First-principles data

1. HfZrO<sub>4</sub> (Pc), scandium dopant on a hafnium site complexed with interstitial hydrogen, μ<sub>tot</sub>(q = 0) = 0 μB, μ<sub>tot</sub>(q = -1) = 1 μB: r2SCAN (remark: one charge is never the lowest (negative U); one charge would lose its carrier to a band; such energies were too low in their lab check) vertical optical transition energy for electron ionization at q = -1 0.96 eV
2. monoclinic HfO<sub>2</sub> (P2<sub>1</sub>/c), magnesium dopant on a hafnium site complexed with a titanium dopant on a hafnium site, μ<sub>tot</sub>(q = -2) = 0 μB, μ<sub>tot</sub>(q = -3) = 1 μB: r2SCAN (remark: the pair isn't bound at some charges; such energies were too low in their lab check) vertical optical transition energy for electron ionization at q = -3 1.60 eV
3. 4H-SiC, carbon-on-silicon antisite complexed with a fluorine dopant on a carbon site, on h-site Si and k-site C, then h-site C and h-site Si after taking an electron, spin moment 1 μB for charge -2 and 0 μB for charge -3, metastable state at charge -3: r2SCAN (remark: one charge is never the lowest (negative U); one charge would lose its carrier to a band; such energies were too low in their lab check) vertical optical transition energy for electron ionization at q = -3 0.18 eV, photon energy of vertical emission on hole capture at charge -3, if radiative 2.43 eV
4. monoclinic Ga<sub>2</sub>O<sub>3</sub>, phosphorus dopant on an oxygen site, on O bonded to 3 Ga at 1.91 Å on average, magnetization 1 μB per cell at charge 0 and 0 μB per cell at charge -1: r2SCAN (remark: one charge is never the lowest (negative U); such energies were too low in their lab check) vertical optical transition energy for electron ionization at q = -1 2.04 eV
5. rutile TiO<sub>2</sub> (P4<sub>2</sub>/mnm), rhenium dopant on a titanium site, μ<sub>tot</sub>(q = 0) = 3 μB, μ<sub>tot</sub>(q = -1) = 4 μB: HISS (remark: the spin is unsure; depends on the cell's size; such values missed their lab check) vertical optical transition energy for electron ionization at q = -1 1.85 eV
6. monoclinic ZrO2 (P21/c), Y on Zr's site, net spin 2 μB at charge +1 and 1 μB at charge 0, in a metastable form at charge 0: HISS (remark: the same atoms are lower as another defect; the host also self-traps holes; such values missed their lab check) vertical absorption energy for exciting a valence band electron to the defect at charge +1 2.43 eV
7. hexagonal La<sub>2</sub>O<sub>3</sub> (P-3m1), nickel dopant on a lanthanum site, μ<sub>tot</sub>(q = -2) = 1 μB, μ<sub>tot</sub>(q = -3) = 0 μB: DD-r2SCAN (remark: it has rearranged away from the named sites; a lower electronic state was found; such values missed their lab check) vertical optical transition energy for electron ionization at q = -3 2.08 eV
8. cubic Y<sub>2</sub>O<sub>3</sub> (Ia-3), nickel dopant on an yttrium site, 6-fold O-coordinated Y site, mean distance 2.28 Å, total magnetic moment 1 μB for q = -2 and 0 μB for q = -3, metastable configuration for q = -2: HISS (remark: it has rearranged away from the named sites; a lower electronic state was found; such values missed their lab check) vertical optical transition energy for electron ionization at q = -3 1.52 eV